Calculations on an In atom (bonded to 5 O at 2.09 to 2.20 Å) in amorphous InGaZnO4 (cooled at 270 K/ps) (defect-free, quenched sample 3) with LAK on r2SCAN geometries (remark: such values missed their lab check, which had only other elements; a learned potential made the glass; the sign means little, as η is near 1) yield a C_Q(¹¹⁵In) of 204 MHz. With DFT-r2SCAN, we obtain for an In atom (with a share of the trapped electrons; neighbours O at 2.08, 2.14 and 2.16 Å; nearest metal In at 2.73 Å; 2.53 Å from the defect) at interstitial H (charge -1; as a hydroxyl; nearest metals Ga at 2.3 Å, In at 2.5 Å, In at 2.8 Å, In at 3.1 Å and In at 3.4 Å) in amorphous In-Ga-O with In:Ga = 1:1 (remark: such values missed their lab check, which had only other elements; a learned potential made the glass; metals trap two of the electrons, and in HSE06 such forms are almost never as stable as charge +1; includes a lasting rearrangement of the glass) a C_Q(¹¹⁵In) of -437 MHz and a quadrupolar asymmetry of 0.11. With DFT-r2SCAN, we obtain for an In atom (bonded to 5 O at 2.10 to 2.19 Å) in non-crystalline In–Ga–Zn oxide with [In]:[Ga]:[Zn] = 10:1:1 (pristine, quenched model 3) (remark: such values missed their lab check, which had only other elements; a learned potential made the glass) a C_Q(¹¹⁵In) of 88 MHz and a quadrupolar asymmetry of 0.49. Calculations on an In atom (bonded to 6 O; 2.90 Å from the defect) at interstitial H (charge +1; as a hydroxyl; nearest metals Zn at 2.5 Å, Zn at 2.7 Å, Ga at 2.8 Å, In at 2.8 Å and In at 2.9 Å) in non-crystalline In–Ga–Zn oxide with [In]:[Ga]:[Zn] = 2:2:1 with HSE06 on r2SCAN geometries (remark: such values missed their lab check, which had only other elements; a learned potential made the glass) yield a C_Q(¹¹⁵In) of -256 MHz. Calculations on an In atom (bonded to 6 O; 2.94 Å from the defect) at interstitial H (charge +1; as a hydroxyl; nearest metals Zn at 2.3 Å, Zn at 2.5 Å, In at 2.6 Å, Zn at 2.9 Å and In at 2.9 Å) in amorphous In-Zn-O with In:Zn = 1:1 with DFT-r2SCAN (remark: such values missed their lab check, which had only other elements; a learned potential made the glass) yield a C_Q(¹¹⁵In) of 260 MHz and a quadrupolar asymmetry of 0.28. Calculations on an In atom (bonded to 5 O at 2.05 to 2.26 Å) in non-crystalline In–Ga–Zn oxide with [In]:[Ga]:[Zn] = 2:1:1 (pristine, quenched model 6) with r2SCAN with semicore states (remark: such values missed their lab check, which had only other elements; a learned potential made the glass) yield a C_Q(¹¹⁵In) of -153 MHz. With LAK on r2SCAN geometries, we obtain for an In atom (bonded to 5 O; 3.59 Å from the defect) at interstitial H (charge -1; as a hydroxyl; nearest metals Ga at 2.4 Å, In at 2.6 Å, In at 2.7 Å, Zn at 3.3 Å and In at 3.6 Å) in amorphous In-Ga-Zn oxide (In:Ga:Zn = 3:1:2) (remark: such values missed their lab check, which had only other elements; a learned potential made the glass; it may ionize in a larger cell; metals trap two of the electrons, and in HSE06 such forms are almost never as stable as charge +1) a C_Q(¹¹⁵In) of -209 MHz. Calculations on an In atom (bonded to 6 O at 2.11 to 2.34 Å) in non-crystalline In–Ga–Zn oxide with [In]:[Ga]:[Zn] = 4:2:3 (pristine, quenched model 3) with HSE06 on r2SCAN geometries (remark: such values missed their lab check, which had only other elements; a learned potential made the glass) yield a C_Q(¹¹⁵In) of -240 MHz. With r2SCAN with semicore states, we obtain for an In atom (bonded to 5 O at 2.03 to 2.36 Å) in non-crystalline In–Ga–Zn oxide with [In]:[Ga]:[Zn] = 3:2:1 (pristine, quenched model 1) (remark: such values missed their lab check, which had only other elements; a learned potential made the glass) a C_Q(¹¹⁵In) of -411 MHz. With HSE06 on r2SCAN geometries, we obtain for an In atom (bonded to 5 O; 3.08 Å from the defect) at an O vacancy (charge +2; the missing O was bonded to 3 In and 1 Ga; nearest metals In at 2.2 Å, In at 2.3 Å, In at 2.4 Å, Ga at 2.4 Å and In at 3.1 Å) in amorphous In-Ga-Zn oxide (In:Ga:Zn = 4:1:1) (remark: such values missed their lab check, which had only other elements; a learned potential made the glass; the sign means little, as η is near 1) a C_Q(¹¹⁵In) of 123 MHz. Calculations on an In atom (bonded to 5 O and 1 H; to 5 O without the defect; 2.12 Å from the defect) at an O vacancy holding one H (charge +1; as H on metal; the missing O was bonded to 4 In; nearest metals In at 2.1 Å, In at 2.2 Å, In at 2.3 Å, Ga at 3.3 Å and In at 3.6 Å) in amorphous In-Ga-O with In:Ga = 1:2 with HSE06 on r2SCAN geometries (remark: such values missed their lab check, which had only other elements; a learned potential made the glass) yield a C_Q(¹¹⁵In) of 166 MHz. Calculations on an In atom (bonded to 5 O; 3.60 Å from the defect) at an O vacancy holding one H (charge +1; as H on metal; the missing O was bonded to 2 In and 1 Zn; nearest metals Zn at 1.8 Å, In at 2.0 Å, In at 2.3 Å, In at 3.3 Å and Zn at 3.5 Å) in amorphous In-Ga-Zn oxide (In:Ga:Zn = 2:1:3) with DFT-r2SCAN (remark: such values missed their lab check, which had only other elements; a learned potential made the glass) yield a C_Q(¹¹⁵In) of -136 MHz and a quadrupolar asymmetry of 0.85.